Computed values

| formula | space group | case | method | remark | result |
|---|---|---|---|---|---|
| GaN (P63mc) with Se on 2.08% of the N sites (9.2×10²⁰ cm⁻³) | - | periodic array of neutral dopants, at the undoped r2SCAN lattice, no spin-orbit coupling | TASK on r2SCAN geometries | not checked against measurements | EF − EC (undoped host with the same number of electrons in jellium) 1.161 eV |
| SbOF₂ → SbF₂ + O (gas phase) | - | - | B2GP-PLYP-D3(BJ)//ωB97X-D3(BJ) | not checked against measurements | 0 K bond dissociation energy 3.08 eV |
| pair of neutral Be and Ne atoms in vacuum | - | different orbitals for different spins, lowest state found | scalar-relativistic PBE0 | unlike r2SCAN's | number of unpaired electrons (nα − nβ) at r = 0.2 Å 0.00 |
| non-crystalline HfO₂ with 6.7 surface OH groups per square nanometer | - | reaction O-H* + HfCp2Cl2 → O-Hf(C5H5)2Cl* + HCl (HfCp2Cl2 = dichlorobis(cyclopentadienyl)hafnium) at a full inhibitor layer of bis(dimethylamino)dimethylsilane (bound by SiMe2(NMe2)2 + H* → SiC4H12N* + C2H7N; 1.7 per nm²), surface cell area 1.19 nm², p = 10 Pa | transition-state theory on optB88-vdW//r2SCAN+rVV10 | not checked against measurements; from a constrained structure, not a true saddle; one patch of a glass that a learned potential made; with estimated vibrations | log10 of the site-normalized net reaction rate in s⁻¹ at 150 °C, with competing channels neglected -10.7; log10 of the site-normalized net reaction rate in s⁻¹ at 250 °C, with competing channels neglected -8.5; log10 of the site-normalized net reaction rate in s⁻¹ at 350 °C, with competing channels neglected -6.9 |
| ion-pair dissociation of gaseous Mo(NH₃) into Mo⁻ and NH₃⁺ by electron impact | - | - | ωB97M-V//ωB97X-D3(BJ) | not checked against measurements; a ground state's spin is unsure | thermodynamic energy threshold E_thr at 0 K 9.70 eV |
| amorphous Ga2O3 | - | H atom (neighbours Ga at 1.69 Å (which has 4 O), Ga at 1.93 Å (3 O), Ga at 2.06 Å (3 O); nearest O at 2.42 and 2.46 Å) at an O vacancy holding one H (charge 0; as H on metal; the missing O was bonded to 3 Ga; nearest metals Ga at 1.6 Å, Ga at 1.8 Å, Ga at 2.0 Å, Ga at 3.2 Å and Ga at 3.4 Å) | HSE06 on r2SCAN geometries | a learned potential made the glass; this form is never the stable one in HSE06 | s contribution to the local spin moment in the PAW sphere 0.035 electrons |
| Cl at the Σ19 (116)[1-10] symmetric tilt grain boundary in bcc Mo | - | one solute atom per 0.61 nm² | RPBE | only its sign in r2SCAN was checked against measurements | Rice-Wang change in work of separation per solute atom, solute at its most stable site on either fracture surface (negative if embrittling) -3.42 eV |
| Si–Ge oxidation by H₂O₂(aq) in SiGe modeled as the SiH(SiH₃)₂-GeH₃ cluster | - | 3 additional explicit water molecules, 1 M etchant, stepwise oxidation | ωB97M-V/C-PCM//B3LYP-D4 | this method missed its lab check; the change with temperature is unreliable; ωB97M-V's barriers for Ge and SiGe are far above those from measured etch rates | log10 of the Eyring rate constant per bond (s⁻¹) at 80 °C and 1 M etchant -10.2 |
| amorphous SiOₓ with x = 1.75 (modelled as Si40O70) | - | reaction Si-O + NH3 → Si-NH2 + H-O of one molecule with one Si-O bond, at one 1.63 Å bond picked for a low transition state, with the attacked Si bonded to 4 O, and the leaving O to 2 Si at an angle of 140° to the bond | PBE0-D3(BJ) on r2SCAN+rVV10 geometries | barely checked against measurements; the glass is a bond-switching model; probably about 0.2 eV too low, to judge by coupled cluster on molecules | ΔE‡ (relative to the separated gas molecule and glass) 0.44 eV; barrier height from the molecule's lowest-energy configuration adjacent to the bond 1.04 eV |
| a Ga dangling bond (backed by three N) with added Cl near the interface of Al2O3 on Al0.25Ga0.75N(0001) | - | 0.8 Å into the Al0.25Ga0.75N from interface 1, the Ga face, (0001), of Al0.25Ga0.75N against Al2O3 | HSE06 | one site in one model; the passivant also bonds to other atoms | net spin moment, q = +2 0.00 μB; Cl–N bond length, the shortest bond of the Cl atom, in charge state +2 1.814 angstrom; partial charge of the chlorine atom from intrinsic atomic orbitals, charge state +2 0.34 e |
| carbon | Fd-3m | point defect Cᵢ, charge -1, spin 1/2, about C2v symmetry, nucleus: C with 4 C at 1.50 to 1.55 Å, 3.53 Å from the atom with the most spin, mean of 4 alike | HSE06 | - | ¹³C Fermi contact term a 12.0 MHz; dipolar ¹³C hyperfine coupling constant T (A∥ = a_iso + 2T) 1.23 MHz; Voronoi spin population of the atom 0.009 electrons; atomic s spin population ρs (PAW sphere) 0.002 electrons; p contribution to the site's PAW-sphere spin magnetisation 0.004 electrons |
| CHFClBr → CFClBr + H (gas phase) | - | - | B2GP-PLYP-D3(BJ)//ωB97X-D3(BJ) | not checked against measurements | 0 K bond dissociation energy 4.02 eV |
| gaseous ZrCl2(NHtBu) | - | name: (tert-butylamido)dichlorozirconium | ωB97M-V//ωB97X-D3(BJ) | not checked against measurements | adiabatic ionization potential with rearrangement of the cation 6.59 eV |
| wurtzite AlN with C on 4.17% of the anion sites and O on 4.17% of the anion sites | - | stress-free, Al48C2N44O2 cell, single domain | HSE06 | the same calculation in r2SCAN+rVV10 missed its lab check | piezo coefficient d33 5.9 pm/V; piezo coefficient d31 -2.3 pm/V; piezo coefficient d15 -2.6 pm/V; d33,f of a substrate-clamped film along the c axis 4.46 pm/V |
| underdense amorphous InGaZnO₄ of density 5.53 g/cm³ | - | O atom (bonded to 2 In and 1 Zn; 3.30 Å from the defect) at an O vacancy holding one H (charge -1; as H on metal; the missing O was bonded to 3 In and 1 Ga; nearest metals Ga at 2.0 Å, In at 2.2 Å, In at 2.3 Å, In at 2.7 Å and In at 3.0 Å) | HSE06 on r2SCAN geometries | such values missed their lab check; a learned potential made the glass; metals trap two of the electrons, and in HSE06 such forms are almost never as stable as charge +1 | C_Q(¹⁷O) 4.67 MHz |
| the bcc Ta(110) / MnP-type NiSi(010) junction | - | listed from the bottom up, matched at 11:3 surface cells, strained by up to 0.8%, each crystal's close-packed rows turned from the last one's by 7° | r2SCAN | an idealized interface; a lower structure may exist | interface plane spacing, Ta (lower) / NiSi (upper) 2.13 angstrom; smallest Ta–Si spacing between the lower Ta and the upper NiSi 2.53 angstrom; smallest Ta–Ni spacing between the lower Ta and the upper NiSi 2.56 angstrom |